Calculated properties

According to SOGGA, the vanadium iridium carbide V2IrC in R3m (under uniaxial strain of +1% in the [11-20] direction) has a N(E) within ~0.2 eV of EF of 0.571 states/eV per atom, a mean carrier speed at the Fermi energy of 3.089 10⁵ m/s, an energy relative to the unstrained structure of 1.489 meV atom⁻¹ and a uniaxial stress σ (positive in tension) of 4.166 GPa.

At the rev-vdW-DF2 level, L12 Pt3In in Pm-3m (+2.25% uniaxial strain along [111], other dimensions held) shows a N(E) within ~0.2 eV of EF of 0.806 states/eV per atom, a mean carrier speed at the Fermi energy of 3.777 10⁵ m/s, an energy relative to the unstrained structure of 7.653 meV atom⁻¹ and a uniaxial stress σ (positive in tension) of 6.578 GPa.

At the r2SCAN level, the Y-Au-In-Ga compound YAuInGa4 in P4/mmm shows a N(E) within ~0.2 eV of EF of 0.387 states/eV per atom.

According to SOGGA, CaRu2BGe2 in P4/mmm has a N(E) within ~0.2 eV of EF of 0.359 states/eV per atom.

At the HSE03+SOC level, the tantalum cobalt silicide Ta4CoSi in I422 (under uniaxial strain of +1.6% in the [110] direction) shows a N(E) within ~0.2 eV of EF of 0.741 states/eV per atom, an energy relative to the unstrained structure of 3.941 meV atom⁻¹ and a uniaxial stress σ (positive in tension) of 4.978 GPa.

According to PBEsol, PdSiTe in F-43m has a N(E) within ~0.2 eV of EF of 0.225 states/eV per atom, a mean carrier speed at the Fermi energy of 4.770 10⁵ m/s, a shear modulus (VRH average) of 14.85 GPa, a VRH Young's modulus of 42.50 GPa, a C11 of 137.4 GPa and a C12 of 84.81 GPa.

At the HSE06 level, ZrPtGa in P63/mmc (+1.5% uniaxial strain along [11-20]) shows a N(E) within ~0.2 eV of EF of 0.472 states/eV per atom and a uniaxial stress σ (positive in tension) of 3.212 GPa.

At the PBEsol level, ZrIr5P in P4/mmm shows a N(E) within ~0.2 eV of EF of 0.495 states/eV per atom, a shear modulus (VRH average) of 147.0 GPa, a VRH Young's modulus of 378.6 GPa, a C11 of 462.6 GPa, a C12 of 218.4 GPa and a C13 of 205.1 GPa.

According to MS-PBEl, germanium carbide in P-6m2 has a N(E) within ~0.2 eV of EF of 0.355 states/eV per atom, a mean carrier speed at the Fermi energy of 10.37 10⁵ m/s and an energy per atom referenced to the R3m structure of 1230 meV atom⁻¹.

At the PBEsol level, the Sc-Ti-Co compound ScTiCo4 in F-43m shows a N(E) within ~0.2 eV of EF of 1.099 states/eV per atom, a shear modulus (VRH average) of 97.02 GPa, a VRH Young's modulus of 251.3 GPa, a C11 of 301.4 GPa, a C12 of 155.6 GPa and a C44 of 117.5 GPa.

At the r²SCAN+D3(BJ)-ATM level, Rh2Cu3 in I4/mmm (at 4 GPa) shows a N(E) within ~0.2 eV of EF of 0.852 states/eV per atom, a spin polarisation in the vicinity of the Fermi level of -43.90 % and a highest spin moment of any atom of 0.736 μB.

At the r²SCAN+SOC level, the ruthenium silicide Ru3Si in Fm-3m shows a N(E) within ~0.2 eV of EF of 0.906 states/eV per atom, a highest spin moment of any atom of 1.706 μB and a maximum magnitude of the site-projected orbital moment of 0.063 μB.